| formula | symmetry | system | method | result | measured |
|---|---|---|---|---|---|
| FeNbAs | #216 | - | GGA-PBE | magnetic moment per atom 0.00 Bohr magnetons per atom | - |
| ScNaRb2Br6 | #225 | - | r²SCAN+rVV10 | magnetic moment per atom 0.00 Bohr magnetons per atom | - |
| NiZr4S8 | C2/m | double counting: fixed, kelvin: 600 | PBEsol+DMFT at 600 K with a fixed double counting, paramagnetic | charge gap of the paramagnetic DMFT solution 0.0 eV; ratio of the DMFT effective mass to the band mass 2.1; Sommerfeld parameter γ per f.u. in dynamical mean-field theory (DMFT) 15.1 mJ/(mol K²); largest long-lived local moment along one axis in paramagnetic DMFT 0.5 μ_B; maximum DMFT instantaneous local moment √⟨m_z²⟩ 1.06 μ_B | - |
| RhPSe | #198 | - | r²SCAN | volumetric mass density 7.15 g cm⁻³; E_hull (compound itself excluded from the hull) 15 meV atom⁻¹; cohesive energy 4.52 eV per atom | density 7.26 g/cm³ (pyrite type, 298 K, ordered, X-ray density) |
| ZnNi2CoGe | #160 | - | r²SCAN | largest atom-resolved magnetic moment 1.85 μ_B; net magnetization 0.38 T; unsigned degree of spin polarisation at EF 26 %; FM stabilisation energy against the most favourable competing order 21 meV per magnetic atom | - |
| CrB-type HfAl | Cmcm | - | r²SCAN | atomic volume 18.8 Å³ per atom | - |
| Pb2ScPaO6 | R3 | - | r²SCAN | magnetic moment per atom 0.00 Bohr magnetons per atom | - |
| Zn3Sr2As2O2 | #139 | - | r²SCAN+rVV10 | formation energy per atom -1.52 eV per atom | - |